Relaxed structures from a DFT study of interstitial O near the interface of SiO2 on Si(001) (model 2)

They can include metastable forms and reference structures, such as a clean host or a free molecule. Learned potentials proposed many of the starting structures, and made any amorphous part.

A periodic cell (H6O85Si167, charge -2), relaxed in r2SCAN:
258
Lattice="12.1738 0 0 0 12.1738 0 0.0833 -0.0539 29.9199" pbc="T T T"
H 12.124 8.129 0.074
Si 9.092 6.956 0.348
Si 7.02 10.731 0.454
O 7.901 8.038 0.607
Si 4.089 5.186 0.688
Si 0.949 0.383 0.808
Si 9.981 3.031 1.092
Si 12.161 4.074 1.138
O 3.953 6.759 1.077
H 3.497 1.171 1.182
Si 4.881 1.711 1.155
Si 11.192 7.748 1.151
O 2.031 11.377 1.168
Si 10.907 11.635 1.244
O 8.484 5.756 1.252
Si 7.328 8.875 1.912
O 2.982 9.05 1.905
Si 6.136 0.021 2.154
Si 1.105 2.323 2.272
Si 8.702 4.572 2.342
Si 4.705 3.681 2.376
Si 3.57 7.605 2.414
Si 9.903 1.145 2.472
Si 12.059 6.007 2.465
Si 11.009 9.662 2.486
Si 2.517 10.52 2.467
Si 5.612 7.975 3.507
Si 7.908 0.616 3.61
Si 6.692 4.2 3.577
Si 9.039 9.16 3.619
Si 4.367 11.46 3.6
Si 2.931 2.948 3.684
Si 1.808 6.619 3.696
Si 11.636 1.784 3.864
Si 10.304 5.399 3.872
Si 0.645 10.195 3.852
Si 6.117 6.087 4.904
Si 3.66 1.111 4.976
Si 7.29 2.411 5.007
Si 9.641 7.314 5.047
Si 4.938 9.679 5.015
Si 8.482 10.961 5.013
Si 2.392 4.789 5.059
Si 0.044 12.084 5.133
Si 10.983 3.599 5.195
Si 1.222 8.379 5.163
Si 4.282 5.444 6.321
Si 1.885 0.525 6.431
Si 5.465 1.78 6.362
Si 9.099 2.988 6.437
Si 7.852 6.665 6.405
Si 11.499 7.852 6.437
Si 3.098 9.055 6.403
Si 6.697 10.326 6.409
Si 10.325 11.511 6.402
Si 0.625 4.23 6.51
Si 4.872 3.62 7.726
Si 9.728 1.155 7.776
Si 1.25 2.359 7.792
Si 8.49 4.835 7.771
Si 12.133 6.055 7.828
Si 3.666 7.236 7.755
Si 7.269 8.493 7.77
Si 10.929 9.698 7.781
Si 2.468 10.877 7.781
Si 6.08 12.143 7.753
Si 7.906 0.549 9.124
Si 11.574 1.745 9.133
Si 3.061 3.004 9.135
Si 6.675 4.216 9.135
Si 1.818 6.687 9.135
Si 5.452 7.883 9.139
Si 9.097 9.089 9.126
Si 0.606 10.301 9.125
Si 4.275 11.531 9.133
Si 10.307 5.428 9.164
Si 3.655 1.167 10.507
Si 7.275 2.358 10.478
Si 10.932 3.568 10.479
Si 2.425 4.845 10.469
Si 6.081 6.067 10.487
Si 9.712 7.289 10.496
Si 1.207 8.507 10.523
Si 4.852 9.718 10.504
Si 8.508 10.909 10.501
Si 12.179 12.101 10.526
Si 9.101 2.934 11.828
Si 0.588 4.223 11.807
Si 4.25 5.457 11.83
Si 1.843 0.536 11.891
Si 5.469 1.761 11.879
Si 7.895 6.707 11.857
Si 11.524 7.913 11.868
Si 3.025 9.16 11.886
Si 6.675 10.335 11.855
Si 10.342 11.472 11.884
Si 8.485 4.806 13.099
Si 12.104 6.047 13.146
Si 9.687 1.104 13.222
Si 1.235 2.411 13.158
Si 4.878 3.629 13.183
Si 3.662 7.308 13.161
Si 7.332 8.571 13.235
Si 10.956 9.694 13.344
Si 6.008 12.095 13.275
Si 2.409 10.92 13.373
Si 1.773 6.719 14.406
Si 11.577 1.762 14.457
Si 3.068 3.008 14.525
Si 6.713 4.26 14.522
Si 10.252 5.407 14.478
Si 5.494 7.937 14.524
Si 7.838 0.488 14.607
Si 9.108 9.145 14.729
Si 0.573 10.322 14.79
Si 4.242 11.488 14.777
Si 2.524 4.957 15.704
Si 7.357 2.432 15.827
Si 10.944 3.568 15.774
Si 6.32 6.181 15.835
Si 9.377 7.089 15.893
Si 12.119 0.123 16.038
Si 3.643 1.266 16.015
Si 1.127 8.327 16.01
Si 4.837 9.549 16.124
Si 8.453 10.967 16.183
O 7.841 6.624 16.444
Si 0.59 4.433 16.947
Si 4.19 6.012 17.056
Si 5.561 1.992 17.232
Si 9.304 2.57 17.155
Si 11.453 7.247 17.17
Si 10.067 0.263 17.265
Si 3.19 8.223 17.321
Si 1.754 0.883 17.387
O 12.101 5.805 17.581
Si 6.706 9.944 17.566
O 5.291 3.311 18.148
O 6.129 0.843 18.222
H 2.122 11.898 18.238
Si 1.404 2.983 18.557
O 9.029 3.326 18.59
O 11.298 7.967 18.605
Si 4.227 4.39 18.739
O 2.998 8.6 18.906
O 2.851 3.579 19.041
Si 6.011 11.623 19.031
O 9.977 10.151 19.085
O 6.2 7.114 19.444
Si 7.229 8.384 19.38
Si 10.491 11.65 19.426
O 8.797 7.893 19.479
Si 10.232 8.646 19.591
O 4.503 11.542 19.616
O 0.399 2.99 19.82
O 12.059 11.728 19.876
O 4.767 4.992 20.128
Si 8.763 3.167 20.194
O 7.062 11.606 20.264
O 7.842 1.87 20.456
Si 2.946 8.451 20.533
H 6.95 9.175 20.595
O 9.624 -0.018 20.694
Si 5.342 6.409 20.666
O 2.311 0.164 20.793
O 7.941 4.409 20.786
O 10.195 2.898 20.891
O 4.07 7.372 21
O 1.441 8.074 20.971
O 10.963 8.753 21.011
Si 3.656 11.433 20.998
Si 8.093 0.397 21.057
Si 0.741 0.015 21.198
Si 11.768 2.815 21.222
O 3.294 9.873 21.2
O 0.081 1.37 21.774
O 11.752 6.462 21.804
Si 12.196 8.004 21.77
O 6.311 6.07 21.902
Si 7.232 4.739 22.25
O 4.557 11.929 22.228
O 12.107 3.926 22.305
O 0.736 11.047 22.311
H 7.892 0.308 22.5
O 6.279 3.533 22.773
Si 11.972 5.383 22.997
O 0.108 8.737 23.216
O 8.414 4.903 23.275
O 1.238 5.757 23.619
Si 0.087 10.319 23.593
Si 4.666 0.049 23.831
O 10.792 10.962 23.771
O 5.015 1.594 24.015
O 10.865 5.56 24.113
Si 5.989 2.887 24.263
O 3.198 11.917 24.449
O 5.732 11.214 24.512
Si 9.35 5.215 24.639
O 8.671 6.864 24.596
O 8.295 10.872 24.665
O 7.357 2.181 24.837
O 9.645 3.465 24.792
O 6.137 6.223 24.887
O 0.99 10.575 24.911
O 3.348 5.522 25.033
O 6.783 8.8 24.964
Si 9.789 11.355 24.989
O 9.704 0.791 25.148
Si 1.761 5.471 25.111
O 5.272 3.932 25.233
Si 7.296 7.291 25.292
Si 6.89 10.371 25.266
Si 8.888 2.215 25.397
O 1.212 3.978 25.512
Si 2.467 10.943 25.501
Si 4.819 5.704 25.719
O 3.342 9.62 25.716
O 1.149 6.612 26.101
H 3.795 2.948 26.168
O 10.348 10.411 26.196
O 9.327 5.28 26.339
O 4.495 7.371 26.313
O 3.087 2.415 26.575
Si 1.564 2.915 26.681
O 0.661 1.539 26.789
O 7.529 7.158 26.925
Si 3.792 8.627 26.937
O 6.842 10.648 26.886
O 2.287 11.664 26.942
O 8.753 2.273 27.027
O 4.827 5.204 27.285
O 12.008 8.548 27.421
Si 8.4 5.901 27.473
Si 1.06 7.437 27.482
Si 11.169 9.95 27.502
Si 1.04 0.214 27.665
O 2.427 8.252 27.775
O 12.102 11.23 27.866
O 5.539 2.807 28.026
O 7.394 4.733 28.01
O 4.701 9.571 27.97
O 1.236 3.709 28.055
Si 5.833 4.4 28.201
Si 5.853 10.69 28.187
O 5.313 0.079 28.267
O 9.433 0.18 28.475
Si 8.823 1.687 28.49
O 0.889 6.295 28.664
O 9.291 6.427 28.741
O 10.05 9.807 28.702
Si 5.787 1.5 28.932
O 1.35 0.734 29.184
O 7.39 1.479 29.219
Si 1.295 4.805 29.207
O 9.679 2.684 29.446
Si 9.422 11.094 29.523
O 5.491 4.88 29.722
O 2.811 4.764 29.821

A periodic cell (H6O85Si167, charge -2), relaxed in r2SCAN:
258
Lattice="12.1738 0 0 0 12.1738 0 0.0833 -0.0539 29.9199" pbc="T T T"
H 12.115 8.175 0.056
Si 9.02 6.942 0.16
Si 7.005 10.74 0.53
Si 4.082 5.249 0.621
O 7.82 7.915 0.69
Si 0.921 0.408 0.825
O 8.601 5.566 0.916
H 3.52 1.233 1.135
Si 10.046 3.003 1.104
O 3.848 6.795 1.051
Si 11.126 7.75 1.062
Si 4.907 1.763 1.195
Si 0.004 4.103 1.21
O 2.033 11.424 1.161
Si 10.895 11.639 1.267
Si 7.299 8.846 1.944
O 2.981 9.098 1.894
Si 6.14 0.057 2.199
Si 8.72 4.596 2.224
Si 1.119 2.342 2.295
Si 4.725 3.766 2.338
Si 3.53 7.64 2.407
Si 9.915 1.146 2.497
Si 12.031 6.075 2.45
Si 10.983 9.642 2.457
Si 2.506 10.561 2.463
Si 6.721 4.274 3.522
Si 5.576 7.996 3.508
Si 7.917 0.657 3.635
Si 9.024 9.185 3.621
Si 4.353 11.499 3.612
Si 2.954 3.009 3.664
Si 1.778 6.672 3.695
Si 10.261 5.46 3.818
Si 0.623 10.213 3.827
Si 11.643 1.813 3.881
Si 6.121 6.122 4.896
Si 3.674 1.167 4.968
Si 7.301 2.48 4.983
Si 2.385 4.835 5.043
Si 9.632 7.348 5.047
Si 4.932 9.713 5.015
Si 8.488 10.991 5.018
Si 0.047 12.102 5.129
Si 10.966 3.658 5.158
Si 1.218 8.424 5.168
Si 5.485 1.827 6.348
Si 4.284 5.475 6.307
Si 1.895 0.56 6.415
Si 9.107 3.031 6.425
Si 7.851 6.697 6.405
Si 11.497 7.883 6.435
Si 3.1 9.089 6.404
Si 6.702 10.352 6.405
Si 10.333 11.536 6.405
Si 0.615 4.269 6.484
Si 6.099 0.007 7.737
Si 4.881 3.655 7.717
Si 3.679 7.266 7.747
Si 9.74 1.191 7.764
Si 1.251 2.395 7.77
Si 8.5 4.869 7.769
Si 12.143 6.086 7.821
Si 7.279 8.524 7.772
Si 10.938 9.725 7.784
Si 2.486 10.917 7.774
Si 7.925 0.575 9.115
Si 11.589 1.773 9.122
Si 3.069 3.031 9.117
Si 6.689 4.241 9.13
Si 1.834 6.712 9.126
Si 5.465 7.907 9.136
Si 9.111 9.111 9.13
Si 0.626 10.329 9.116
Si 4.298 11.563 9.121
Si 10.321 5.456 9.16
Si 3.676 1.195 10.492
Si 7.295 2.381 10.471
Si 10.951 3.594 10.47
Si 2.447 4.87 10.458
Si 6.106 6.092 10.482
Si 9.735 7.312 10.501
Si 1.234 8.536 10.514
Si 4.874 9.747 10.495
Si 8.531 10.936 10.498
Si 0.03 12.127 10.517
Si 9.127 2.95 11.82
Si 0.612 4.243 11.794
Si 4.278 5.477 11.819
Si 6.698 10.353 11.849
Si 1.875 0.553 11.88
Si 5.491 1.779 11.872
Si 7.919 6.722 11.862
Si 11.558 7.937 11.864
Si 3.053 9.182 11.881
Si 10.373 11.49 11.877
Si 1.266 2.429 13.138
Si 8.516 4.816 13.1
Si 12.148 6.069 13.137
Si 9.719 1.12 13.215
Si 4.908 3.65 13.172
Si 3.704 7.33 13.152
Si 7.361 8.592 13.235
Si 10.995 9.716 13.343
Si 6.03 12.108 13.27
Si 2.446 10.94 13.373
Si 11.621 1.767 14.441
Si 1.827 6.727 14.399
Si 3.094 3.029 14.505
Si 6.745 4.256 14.522
Si 10.299 5.42 14.463
Si 5.53 7.951 14.531
Si 7.871 0.487 14.591
Si 9.146 9.162 14.722
Si 0.616 10.341 14.795
Si 4.278 11.495 14.79
Si 11.011 3.581 15.746
Si 2.581 4.97 15.708
Si 7.39 2.415 15.819
Si 6.371 6.186 15.826
Si 9.427 7.102 15.878
Si 12.156 0.143 16.045
Si 3.667 1.294 15.991
Si 1.195 8.337 15.997
Si 4.889 9.551 16.157
Si 8.491 10.979 16.181
O 7.893 6.633 16.422
Si 0.645 4.449 16.953
Si 9.349 2.617 17.111
Si 4.267 6 17.064
Si 11.516 7.267 17.134
Si 5.583 1.983 17.223
Si 10.093 0.294 17.257
Si 3.251 8.184 17.342
Si 1.795 0.919 17.388
O 12.139 5.821 17.566
Si 6.783 9.924 17.591
O 5.387 3.32 18.125
O 5.995 0.779 18.215
H 2.181 11.931 18.227
O 9.08 3.47 18.472
O 11.404 8.04 18.541
Si 1.493 3.025 18.576
Si 4.351 4.396 18.768
O 3.042 8.441 18.946
O 2.96 3.591 19.026
O 9.998 10.154 19.095
Si 6.003 11.574 19.052
Si 7.362 8.35 19.404
Si 10.489 11.665 19.416
O 6.337 7.091 19.498
O 8.931 7.859 19.474
Si 10.342 8.658 19.571
O 4.501 11.347 19.627
O 12.064 11.736 19.842
O 0.545 3.066 19.872
Si 8.802 3.276 20.088
O 7.911 1.915 20.207
O 4.91 4.958 20.159
O 7.021 11.68 20.304
Si 3.022 8.263 20.575
H 7.125 9.19 20.598
O 9.612 -0.024 20.683
O 10.262 2.836 20.675
O 7.982 4.488 20.686
O 2.318 0.055 20.803
Si 5.552 6.334 20.751
Si 8.102 0.519 20.971
O 1.538 7.787 21.025
O 11.137 8.764 20.959
Si 3.624 11.265 20.989
O 4.234 7.296 21.056
Si 0.732 -0.002 21.176
Si 11.78 2.823 21.181
O 3.201 9.73 21.218
O 0.111 1.374 21.728
Si 0.092 7.905 21.769
O 11.62 6.444 21.853
O 6.527 6.029 21.977
O 4.524 11.699 22.242
O 12.041 3.881 22.337
O 0.636 11.053 22.308
H 7.911 0.555 22.421
Si 7.679 4.807 22.424
O 6.79 3.378 22.681
O 9.328 4.675 22.667
Si 11.797 5.33 23.02
O 0.204 8.68 23.199
O 1.099 5.711 23.641
Si 0.069 10.251 23.572
O 5.082 1.59 23.659
Si 4.644 0.06 23.763
O 10.721 10.749 23.816
Si 6.21 2.712 24.016
O 7.725 5.254 24.139
O 10.863 5.517 24.304
Si 9.326 4.844 24.426
O 3.193 12.007 24.468
O 5.729 11.408 24.619
O 9.624 3.21 24.759
O 8.218 10.639 24.787
O 7.335 1.914 24.895
O 5.387 3.757 24.942
O 5.346 6.467 24.867
O 6.32 8.886 24.947
O 0.994 10.571 24.871
Si 9.727 11.137 25.037
O 3.126 5.118 25.056
Si 1.542 5.359 25.131
O 9.66 0.566 25.236
Si 6.732 10.389 25.341
Si 8.87 1.996 25.43
Si 4.678 5.105 25.402
Si 2.421 11.036 25.494
O 0.881 3.938 25.607
Si 6.003 7.576 25.827
O 3.335 9.749 25.863
O 9.28 5.382 26.112
O 1.213 6.597 26.15
O 10.308 10.235 26.253
O 2.811 2.343 26.621
O 7.312 7.135 26.647
O 0.389 1.519 26.844
Si 1.295 2.888 26.756
H 3.583 2.816 26.944
O 2.151 11.752 26.918
O 8.789 2.226 27.041
O 4.763 5.146 27.034
O 4.878 7.943 26.95
O 6.656 10.539 26.982
Si 8.296 5.96 27.187
Si 3.723 9.002 27.257
Si 1.063 7.416 27.527
O 11.992 8.495 27.49
Si 11.12 9.871 27.58
Si 0.894 0.217 27.691
O 7.328 4.78 27.805
O 2.4 8.288 27.861
O 12.023 11.179 27.922
O 5.428 2.916 28.053
O 1.081 3.681 28.143
Si 5.781 4.51 28.092
O 5.476 0.286 28.272
O 4.378 10.06 28.324
Si 5.798 10.86 28.337
O 9.279 0.143 28.517
Si 8.865 1.715 28.531
O 9.078 6.628 28.493
O 0.905 6.287 28.709
O 9.996 9.773 28.78
Si 5.852 1.68 29.007
O 1.263 0.749 29.188
O 7.442 1.792 29.302
Si 1.27 4.793 29.265
O 9.863 2.622 29.433
O 5.441 5.127 29.554
Si 9.379 11.082 29.586
O 2.833 4.721 29.753

A periodic cell (H6O85Si167, charge -2), relaxed in r2SCAN:
258
Lattice="12.1738 0 0 0 12.1738 0 0.0833 -0.0539 29.9199" pbc="T T T"
O 2.557 4.992 0.093
Si 8.909 6.935 0.27
Si 6.997 10.733 0.555
Si 4.026 5.318 0.658
Si 0.915 0.432 0.83
O 8.57 5.499 0.938
O 7.703 7.84 0.87
Si 10 2.989 1.149
Si 12.115 4.09 1.146
O 4.014 6.876 1.103
Si 11.058 7.745 1.07
H 3.502 1.248 1.189
Si 4.891 1.778 1.195
O 2.029 11.45 1.165
Si 10.892 11.652 1.276
O 2.987 9.129 1.904
Si 7.251 8.882 2.052
Si 6.135 0.077 2.206
Si 1.099 2.375 2.28
Si 4.724 3.793 2.326
Si 8.699 4.579 2.287
Si 12.013 6.061 2.416
Si 3.553 7.687 2.439
Si 9.907 1.135 2.528
Si 10.975 9.651 2.459
Si 2.501 10.589 2.471
Si 6.697 4.291 3.556
Si 5.553 8.048 3.601
Si 4.346 11.525 3.627
Si 7.907 0.667 3.66
Si 2.946 3.036 3.651
Si 1.769 6.68 3.663
Si 9.028 9.214 3.659
Si 10.267 5.471 3.83
Si 0.618 10.226 3.829
Si 11.643 1.833 3.887
Si 6.115 6.141 4.931
Si 3.669 1.198 4.971
Si 7.295 2.493 5.007
Si 2.383 4.858 5.038
Si 9.641 7.36 5.062
Si 4.92 9.765 5.071
Si 8.49 11.013 5.053
Si 0.05 12.119 5.135
Si 10.967 3.672 5.174
Si 1.22 8.429 5.158
Si 4.276 5.488 6.324
Si 1.899 0.575 6.423
Si 5.48 1.839 6.366
Si 9.109 3.044 6.443
Si 7.861 6.706 6.425
Si 11.509 7.894 6.444
Si 3.087 9.104 6.423
Si 6.71 10.372 6.441
Si 10.344 11.557 6.425
Si 0.622 4.282 6.493
Si 4.883 3.668 7.733
Si 6.108 0.026 7.763
Si 9.753 1.207 7.785
Si 1.26 2.409 7.782
Si 8.507 4.88 7.791
Si 12.153 6.098 7.833
Si 3.682 7.281 7.762
Si 7.288 8.532 7.791
Si 10.951 9.735 7.795
Si 2.486 10.932 7.789
Si 7.941 0.585 9.134
Si 11.604 1.786 9.142
Si 3.079 3.036 9.135
Si 6.694 4.25 9.149
Si 1.844 6.721 9.141
Si 9.125 9.114 9.143
Si 0.634 10.339 9.133
Si 4.309 11.564 9.134
Si 10.334 5.465 9.176
Si 5.474 7.912 9.151
Si 3.694 1.194 10.503
Si 7.314 2.388 10.486
Si 10.969 3.608 10.489
Si 2.464 4.881 10.473
Si 6.113 6.101 10.505
Si 9.75 7.317 10.522
Si 1.25 8.545 10.529
Si 4.889 9.749 10.511
Si 8.546 10.936 10.511
Si 0.045 12.134 10.533
Si 9.146 2.954 11.835
Si 0.635 4.256 11.809
Si 4.287 5.487 11.848
Si 1.901 0.544 11.892
Si 5.513 1.774 11.88
Si 7.932 6.721 11.882
Si 11.58 7.941 11.881
Si 3.071 9.181 11.899
Si 6.717 10.348 11.864
Si 10.391 11.483 11.888
Si 1.302 2.431 13.126
Si 8.535 4.814 13.122
Si 9.739 1.113 13.216
Si 4.941 3.647 13.175
Si 12.179 6.081 13.16
Si 3.707 7.338 13.192
Si 7.377 8.588 13.257
Si 6.05 12.102 13.282
Si 11.022 9.714 13.363
Si 2.47 10.93 13.397
Si 11.664 1.742 14.411
Si 3.129 3.023 14.495
Si 6.765 4.243 14.545
Si 10.331 5.418 14.469
Si 1.833 6.744 14.462
Si 7.895 0.479 14.597
Si 5.545 7.949 14.56
Si 9.172 9.149 14.735
Si 0.647 10.322 14.826
Si 4.307 11.484 14.812
Si 11.071 3.557 15.7
Si 2.64 4.96 15.705
Si 7.418 2.397 15.84
Si 6.393 6.178 15.847
Si 9.451 7.089 15.896
Si 12.208 0.142 16.034
Si 3.697 1.296 15.987
Si 1.189 8.337 16.1
Si 4.914 9.541 16.203
Si 8.529 10.973 16.181
O 7.918 6.621 16.432
Si 0.716 4.385 16.916
Si 9.422 2.597 17.058
Si 4.301 5.991 17.09
Si 10.141 0.293 17.214
Si 5.599 1.973 17.239
Si 11.5 7.196 17.22
Si 1.844 0.905 17.402
Si 3.276 8.163 17.411
O 12.194 5.753 17.488
Si 6.831 9.934 17.607
O 5.427 3.325 18.12
H 2.245 11.896 18.207
O 5.908 0.77 18.264
O 9.232 3.458 18.427
Si 1.549 3.013 18.589
O 11.273 7.663 18.737
Si 4.402 4.392 18.797
O 10.421 10.089 18.854
O 3.074 8.35 19.027
O 3.008 3.592 19.063
Si 5.995 11.548 19.064
Si 10.623 11.629 19.324
O 6.462 7.075 19.507
Si 7.345 8.446 19.515
O 4.514 11.218 19.638
Si 10.467 8.69 19.665
O 0.561 3.083 19.85
O 8.931 8.187 19.81
O 12.15 11.877 19.83
O 8.017 1.796 20.027
Si 8.903 3.167 20.011
O 5.015 4.943 20.174
O 6.985 11.664 20.338
O 8.074 4.361 20.626
H 6.824 9.238 20.647
O 9.611 11.907 20.558
O 10.306 2.647 20.661
Si 3.088 8.176 20.663
O 2.399 0.024 20.832
Si 5.688 6.31 20.762
Si 8.179 0.442 20.878
O 11.392 8.95 20.95
Si 3.664 11.185 21.019
O 4.367 7.265 21.108
Si 0.811 0.044 21.193
Si 11.822 2.824 21.179
O 1.631 7.661 21.16
O 3.216 9.664 21.282
O 0.257 1.433 21.775
O 11.406 6.621 21.812
Si 0.158 7.917 21.842
O 6.735 5.999 21.936
H 8.078 0.589 22.331
O 11.942 3.939 22.283
Si 7.961 4.826 22.325
O 9.639 4.932 22.322
O 0.652 11.096 22.31
O 4.585 11.617 22.261
O 7.1 3.372 22.686
Si 11.263 5.348 22.855
O 0.276 8.726 23.262
O 5.22 1.587 23.502
O 0.739 5.781 23.519
Si 0.1 10.301 23.581
Si 4.713 0.086 23.734
O 10.736 10.774 23.818
Si 6.278 2.763 23.918
O 7.977 5.258 24.048
O 10.713 5.599 24.405
O 3.261 12.088 24.463
O 5.317 3.839 24.659
O 5.768 11.472 24.665
O 9.621 3.249 24.813
Si 9.339 4.882 24.823
O 2.983 5.231 24.758
O 5.302 6.462 24.782
O 8.215 10.603 24.782
Si 1.368 5.45 24.923
O 6.256 8.908 24.927
O 1.013 10.697 24.875
O 7.296 2.019 24.973
Si 9.711 11.15 25.011
O 9.6 0.585 25.186
Si 4.51 5.109 25.2
Si 6.726 10.388 25.35
Si 8.844 2.009 25.452
Si 2.448 11.145 25.49
O 0.784 4.049 25.587
Si 5.911 7.574 25.76
O 3.324 9.837 25.885
O 1.173 6.681 26.023
O 2.831 2.511 26.204
O 10.283 10.299 26.26
O 9.203 5.334 26.398
Si 1.349 2.985 26.645
O 7.227 7.124 26.581
H 3.554 2.488 26.838
O 4.558 5.046 26.842
O 0.41 1.64 26.872
O 4.781 7.905 26.881
O 2.182 11.894 26.906
O 6.654 10.509 26.997
O 8.831 2.241 27.057
Si 3.676 9.005 27.237
Si 8.09 5.983 27.321
Si 1.012 7.436 27.424
O 11.963 8.546 27.446
Si 11.123 9.934 27.565
Si 0.894 0.307 27.679
O 7.091 4.774 27.762
O 2.346 8.295 27.823
O 12.034 11.248 27.874
O 5.244 2.85 27.985
Si 5.531 4.462 27.965
O 1.431 3.71 28.094
O 5.421 0.242 28.276
O 4.38 9.997 28.339
Si 5.785 10.822 28.35
Si 8.808 1.733 28.549
O 9.212 0.161 28.553
O 0.804 6.276 28.578
O 8.821 6.688 28.601
O 10.015 9.819 28.78
Si 5.759 1.666 28.973
O 1.257 0.789 29.196
O 7.346 1.848 29.224
Si 1.224 4.831 29.212
O 5.191 5.113 29.402
O 9.771 2.636 29.481
Si 9.366 11.095 29.608
H 12.068 8.068 29.909
